{"compound": "cubic Zr-Pd-Sn compound ZrPdSn", "space_group": "F-43m, #216", "method": "PBEsol+DMFT", "largest lasting moment of a d shell in the paramagnet [μB]": 0.019, "largest instantaneous moment of a d shell [μB]": 0.805}
{"compound": "trigonal RuW2AlN4 (ruthenium tungsten aluminum nitride)", "space_group": "P3m1, #156", "method": "PBEsol+DMFT", "largest lasting moment of a d shell in the paramagnet [μB]": 0.035, "largest instantaneous moment of a d shell [μB]": 1.514, "mass enhancement of the quasiparticles": 1.018}
{"compound": "HfZrCo2Zn", "space_group": "Imm2", "method": "PBEsol+DMFT", "largest lasting moment of a d shell in the paramagnet [μB]": 0.134, "largest instantaneous moment of a d shell [μB]": 1.421, "mass enhancement of the quasiparticles": 1.194}
{"compound": "trigonal CdHgMn2Te4 (cadmium mercury manganese telluride)", "space_group": "P3m1, #156", "method": "PBEsol+DMFT", "remark": "not the ground state", "largest lasting moment of a d shell in the paramagnet [μB]": 4.831, "largest instantaneous moment of a d shell [μB]": 4.849}
{"compound": "WNbCSn", "space_group": "P-3m1", "method": "PBEsol+DMFT", "largest lasting moment of a d shell in the paramagnet [μB]": 0.060, "largest instantaneous moment of a d shell [μB]": 1.705, "mass enhancement of the quasiparticles": 1.041}
{"compound": "cubic Ti-Fe-Ni-Al compound TiFeNiAl", "space_group": "F-43m, #216", "system": "+4.5% biaxial strain in the (001) plane", "method": "PBEsol+DMFT", "largest lasting moment of a d shell in the paramagnet [μB]": 0.552, "largest instantaneous moment of a d shell [μB]": 1.770, "mass enhancement of the quasiparticles": 1.681}
{"compound": "Hf4PtCo", "space_group": "P4/mmm", "method": "PBEsol+DMFT", "largest lasting moment of a d shell in the paramagnet [μB]": 0.575, "largest instantaneous moment of a d shell [μB]": 1.532, "mass enhancement of the quasiparticles": 1.490}
{"compound": "ilmenite-type ZnTiO3", "space_group": "R-3", "system": "+1.2% biaxial strain in the (0001) plane", "method": "PBEsol+DMFT", "largest lasting moment of a d shell in the paramagnet [μB]": 0.030, "largest instantaneous moment of a d shell [μB]": 1.169}